[rev-vdW-DF2] unmodified NiAl (110) surface, ordered monolayer of the thiol C4H10S (R-SH → RS* + ½ H2, R = butyl), Γ = 3.46 molecules nm⁻², 2/cell (remark: this kind of calculation missed its lab check; such tilts were far too large): mean tilt of the tails from the surface normal = 59 degrees
[rev-vdW-DF2] adsorbate-free β-phase Ga2O3(010), ordered monolayer of the sulfonic acid C10H5F17O3S (R-SO3H → RSO3* + H*, R = 1H,1H,2H,2H-perfluorodecyl, H* on a surface anion), Γ = 2.91 molecules nm⁻², 2/cell (remark: this kind of calculation missed its lab check; such tilts were far too large): mean tilt of the tails from the surface normal = 41.5 degrees
[rev-vdW-DF2] α-quartz SiO2(0001) with a surface concentration of geminal silanols of 9.7 × 10¹⁴ cm⁻², ordered monolayer of the aminosilane C10H12F5NSi (O-H* + R-SiMe2(NMe2) → O-SiMe2R* + HNMe2, R = pentafluorophenyl), Γ = 1.95 molecules nm⁻², 2/cell (remark: this kind of calculation missed its lab check; such tilts were far too large): mean tilt of the tails from the surface normal = 50.5 degrees
[rev-vdW-DF2] bare Ir(111), ordered monolayer of the thiol C6H6S (R-SH → RS* + ½ H2, R = phenyl), 5.24 molecules per nm², 2 per cell (remark: this kind of calculation missed its lab check; such tilts were far too large): mean tilt of the tails from the surface normal = 19 degrees